r2SCAN meta-GGA gives Co3Ge5Sm2 (Ibam, no. 72) a Sm 5d partial density of states at the Fermi level per eV per Sm atom of 0.50, a Co 3d partial density of states at the Fermi level per eV per Co atom of 0.79, a Ge 4s partial density of states at the Fermi level per eV per Ge atom of 0.028 and a Ge 4p partial density of states at the Fermi level per eV per Ge atom of 0.24.

r2SCAN meta-GGA gives MgRhScSn (F-43m, no. 216) a C11 of 128 GPa, a C12 of 105 GPa and a C44 of 78.4 GPa.

r2SCAN meta-GGA predicts that CaGaPRu2 (I4mm, no. 107) has a real dielectric function ε_1(633 nm) of 4.5 and an imaginary part of the dielectric function at 633 nm of 15.

r2SCAN meta-GGA gives Ga2IrSrZn (P4/mmm, no. 123) a d_NN(Ir–Ga) of 2.39 angstrom, a d_NN(Ir–Zn) of 2.43 angstrom and a d_NN(Sr–Zn) of 3.37 angstrom.

r²SCAN+rVV10 predicts that C12H32O22Yb2 (P-1, no. 2) has a bulk modulus B_0 of 24 GPa.

r2SCAN meta-GGA gives As2CrLa2O2Pd (P-4m2, no. 115) a V/N of 18.7 Å3/atom.

r2SCAN meta-GGA gives Al2AuNi (P4/mmm, no. 123) an unscreened plasma frequency of 7.12 eV, a r.m.s. Fermi speed of 10.9 ×10⁵ m/s, a resistivity–mean free path product (ρλ) of 11.0 ×10⁻¹⁶ Ω m², a minimum plasma energy ħω_p of 6.92 eV, a Drude plasma energy (maximum over directions) of 7.21 eV and a resistivity × MFP along the best axis of 10.5 ×10⁻¹⁶ Ω m².

r2SCAN meta-GGA predicts that InRuSc3 (Fmmm, no. 69) (remark: metallic, and in good metals electrons carry most of the heat) has a ratio of bulk to shear moduli (K/G) of 4.68, a longitudinal wave velocity of 4.29 km/s, a transverse elastic wave velocity v_t of 1.75 km/s, an average sound velocity of 1.98 km/s, a Debye temperature of 213 K and a minimal lattice thermal conductivity (k_min) of 0.56 W/mK.

r2SCAN meta-GGA gives Ba2PdSn2 (C2/m, no. 12) a Ba 5d partial density of states at the Fermi level per eV per Ba atom of 0.30, a Pd 4d partial density of states at the Fermi level per eV per Pd atom of 0.19, a Sn 5s partial density of states at the Fermi level per eV per Sn atom of 0.008 and a Sn 5p partial density of states at the Fermi level per eV per Sn atom of 0.42.

r²SCAN+rVV10 predicts that AgCaCl5Zn (C2/c, no. 15) has a VB1–VB2 splitting of 0.00 eV.

r2SCAN meta-GGA gives CsO8OsP2 (P-3, no. 147) a VB1–VB2 splitting in the spin channel of the VBM of 0.34 eV.

r2SCAN meta-GGA predicts that cubic NNi4 has a net magnetization of 0.17 μB/atom.

r²SCAN+rVV10 gives InS8Sn3Tl3 (R-3m, no. 166) a Fermi-level density of states g(E_F) in the presence of SOC of 0.52 per eV per atom.

r2SCAN meta-GGA gives AuNNiSr2 (P4/mmm, no. 123) a R(450 nm) of 45 %, a R(550 nm) of 47 %, a R(633 nm) of 47 % and a R(650 nm) of 47 %.

r2SCAN meta-GGA gives La4MgAl2 (R-3m) a 5d orbital population per La atom (occupied states) of 2.3, an occupied La 5d band center relative to the Fermi level of -1.27 eV, a 4f orbital population per La atom (occupied states) of 0.1, an occupied La 4f band center relative to the Fermi level of -0.84 eV, a 3p orbital population per Al atom (occupied states) of 2.2 and an occupied Al 3p band center relative to the Fermi level of -1.24 eV.

r2SCAN meta-GGA gives Mo4TaTi (Cmmm, no. 65) a C11 of 366 GPa, a C12 of 144 GPa, a C13 of 191 GPa, a C22 of 379 GPa, a C23 of 142 GPa and a C33 of 363 GPa.

r²SCAN+rVV10 gives AmH6O16S4 (P-1, no. 2) a magnetic polarization J of 0.26 T.

r2SCAN meta-GGA gives Mo3V2W4 (P-3m1, no. 164) a real dielectric function ε_1(633 nm) of -1.2 and an imaginary part of the dielectric function at 633 nm of 26.

r2SCAN meta-GGA predicts that CaCu6Zn6 (Immm) has a spectral extent of optical hyperbolicity of 0.00 eV and an average interband ε₂ between 800 and 2500 nm of 65.

r²SCAN+rVV10 shifted to the HSE06 gap gives GaSe2 (Pm) a computed absorption edge offset above E_g of 0.25 eV, an energy at which direct absorption first reaches 10 per micrometre of 2.94 eV, a direct absorption coefficient at 589 nm of 1.1 per μm and an ideal solar cell efficiency for a 0.5 μm thick absorber with direct absorption only of 19.6 %.

r²SCAN+rVV10 predicts that BiCsMgPo3 (P2_1/m, no. 11) has a formation energy of -0.66 eV/atom.

r²SCAN shifted to the HSE06 gap predicts that Na2Mo2O7 (Cmce) has a n (E ∥ a, λ = 589 nm) of 2.05, a refractive index n_b at 589 nm of 1.94 and a n_c(589 nm) of 2.05.

r2SCAN meta-GGA gives AgAu2Cu (P4/mmm, no. 123) a d_NN(Ag–Au) of 2.82 angstrom and a d_NN(Cu–Au) of 2.82 angstrom.

r2SCAN meta-GGA gives the 99Ru Mössbauer effect in HfNbRu2 (P4/mmm, no. 123) a Ru Mössbauer isomer shift with respect to ruthenium metal of -0.04 mm/s, a Mössbauer quadrupole coupling of ruthenium of 0.10 mm/s, a principal component of the electric field gradient at the ruthenium site of 1.24 ×10²¹ V/m² and a quadrupole asymmetry parameter for ruthenium of 0.00.

r2SCAN meta-GGA predicts that SrMn2Al9 (P6/mmm) has a bulk modulus B_0 of 73 GPa.

r2SCAN meta-GGA gives Ga3HfPt4Y2 (P-4m2, no. 115) a spectral extent of optical hyperbolicity of 0.00 eV and an average interband ε₂ between 800 and 2500 nm of 35.

r²SCAN+U predicts that T′-CuO4Pr2 has a formation energy of -2.85 eV/atom.

r2SCAN meta-GGA gives Ag8Au2Zn (C2/m, no. 12) a formation energy of -0.04 eV/atom.

r2SCAN meta-GGA predicts that FeLa2Mn3Si4 (P-4m2, no. 115) (remark: metallic, and in good metals electrons carry most of the heat) has a ratio of bulk to shear moduli (K/G) of 1.25, a longitudinal wave velocity of 5.79 km/s, a transverse elastic wave velocity v_t of 3.61 km/s, an average sound velocity of 3.97 km/s, a Debye temperature of 452 K and a minimal lattice thermal conductivity (k_min) of 1.1 W/mK.

r2SCAN meta-GGA gives WPd2Au (P4/mmm) a d_NN(W–Pd) of 2.74 angstrom and a shortest Au–Au bond length of 2.78 angstrom.

r2SCAN meta-GGA predicts that CrCo3Ni2 (C2/m) has a resistivity–mean free path product along the worst axis of 14.9 ×10⁻¹⁶ Ω m² and a current spin polarisation P of -11 %.

r2SCAN meta-GGA predicts that BaH6KRh (F-43m, no. 216) has an E_g (r2SCAN, no SOC) of 3.23 eV.